DFT results

NbC (P63/mmc) / r²SCAN / density 7.75 g/cm³ / energy above competing phases 22 meV/atom / cohesive energy 7.64 eV/atom / states at Fermi level 0.37 per eV per atom [observed: NbC (NaCl type, Fm-3m): density = 7.85 g/cm³ (X-ray density); NbC (cubic, Fm-3m): cohesive energy = 8.17 eV per atom (atomization energy from thermochemical data at 298 K)]
ScZrCuZn (P4mm, tetragonal) / r²SCAN / density 6.18 g/cm³ / energy above competing phases 34 meV/atom / cohesive energy 4.03 eV/atom / states at Fermi level 0.63 per eV per atom
Lu2SnSe4 (Fd-3m, cubic) / r2SCAN+rVV10 / density 6.34 g/cm³ / energy above competing phases 97 meV/atom / cohesive energy 4.89 eV/atom
NbBeSi (P-6m2, hexagonal) / GGA-PBE / density 5.52 g/cm³ / energy above competing phases 47 meV/atom / cohesive energy 5.51 eV/atom / states at Fermi level 0.35 per eV per atom
BaAl2TeI6 (P1, triclinic) / r²SCAN / density 4.06 g/cm³ / energy above competing phases 24 meV/atom / cohesive energy 3.04 eV/atom
CsBrF (P4/mmm) / optB86b-vdW / density 4.39 g/cm³ / energy above competing phases 182 meV/atom / states at Fermi level 0.20 per eV per atom
β-molybdenum monoboride / r²SCAN / density 8.61 g/cm³ / energy above competing phases 12 meV/atom / cohesive energy 6.42 eV/atom / states at Fermi level 0.43 per eV per atom [observed: density = 8.4 g/cm³ (β)]
PdTl (P6/mmm) / r²SCAN / density 11.93 g/cm³ / energy above competing phases -14 meV/atom / cohesive energy 3.34 eV/atom / states at Fermi level 0.49 per eV per atom